Computed values

In2Ga4TeS3Se2 (Cm), +4.5% shear strain between [010] and [001] by GLLB-SC -> calculated bandgap energy 2.12 eV